## tetragonal LaRu2P2 (I4/mmm), (1 0 1) face, 11.3 Å slab
DFT-LDA results
remark: doubtful: it includes the strain energy of another functional's geometry
E_surf: 1.87 J/m^2

## AgPt3Au2 (C2), (100) surface, 7.0 Å film
EAM (force field) results
E_surf: 1.39 J/m^2

## orthorhombic PtSi (Pnma), (0 1 0) face, 9.0 Å slab
RPBE results
remark: doubtful: it includes the strain energy of another functional's geometry
E_surf: 1.38 J/m^2

## orthorhombic TiIrO4 (Cmmm), (0 1 0) face, 9.7 Å slab
r2SCAN meta-GGA results
E_surf: 1.09 J/m^2

## hcp Pb (P6_3/mmc), (0001) face, 8.9 Å slab
MEAM (force field) results
E_surf: 0.36 J/m^2
expt.: Pb (Fm-3m): mean surface energy = 0.56 J/m² (generally measured just below the melting point)

## GeNiSi (F-43m), (110) surface, 4.0 Å film
PET-OMat-S (machine-learned potential) results
E_surf: 0.96 J/m^2

## orthorhombic WMo (Imma), (0 1 0) face, 6.7 Å slab
CHGNet 0.3.0 (machine-learned potential) results
E_surf: 2.07 J/m^2

## rhombohedral Ti2CN (R-3m), (11-20) face, 8.9 Å slab
MACE-MPA-0 (machine-learned potential) results
E_surf: 3.14 J/m^2